Simulation summary

With r2SCAN meta-GGA, we obtain for rubidium lithium nickel fluoride (Rb2LiNiF6) (space group Fm-3m) a net magnetic moment μ of 0.1 Bohr magnetons per atom. Calculations on Bi4 Ge1 Se7 (space group P-3m1) with HSE12s yield a calculated minimum direct energy gap of 0.824 eV. Calculations on Ag1 Al3 Cu1 Hg1 Y3 (space group P-6) with GGA-PBEsol yield a N(E) within ~0.2 eV of EF of 0.478 states/eV per atom. With GGA-PBEsol, we obtain for MnRu2Co3 intermetallic (space group C2/m) (in the unit cell of MnFe2Co3) a net magnetic moment μ of 1.1 Bohr magnetons per atom. Calculations on CrFe intermetallic (space group Pmma) with GGA-PBEsol yield a lowest optical phonon frequency at Γ (imaginary shown as negative) of -42.16 cm-1. Calculations on lithium niobate-type ZnGeO3 with MN12-SX yield a calculated minimum direct energy gap of 3.269 eV and a directional harmonic mean hole mass ⟨1/mh*⟩⁻¹ of 2.590 mₑ. With N12, we obtain for LaBi intermetallic (space group P4/mmm) an elastic stiffness coefficient c33 of 91.35 GPa, an elastic stiffness coefficient c44 of 5.55 GPa and a ν (Hill average) of 0.350. Calculations on Cd6 S2 Se3 Te1 (space group Pm) (under uniaxial strain of -1.6% in the [001] direction) with r2SCAN meta-GGA yield a lattice parameter a of 7.528 Å, a unit cell dimension b of 4.356 Å, a length of lattice vector c of 10.43 Å, a calculated density of 5.357 g/cc, a ⟨dNN⟩ of 2.605 Å and a shortest Te–neighbor distance in the first coordination shell of 2.778 Å.